Computed values

| Formula | Symmetry | Case | Theory | Result |
|---|---|---|---|---|
| SiB<sub>24</sub>C | P-4n2 | - | DFT (r2SCAN) | volume 7.5 Å³/atom |
| SrSn<sub>2</sub>O<sub>5</sub> | Pbam | - | r2SCAN+rVV10 | formation energy -2.31 eV/atom |
| K3Li2Ti2F11 | C2/m | - | r2SCAN+U | shear modulus 24 GPa; Young's modulus 62 GPa |
| PNSe | Pca2<sub>1</sub> | spin-restricted | r2SCAN+rVV10 | volume 16.7 Å³/atom |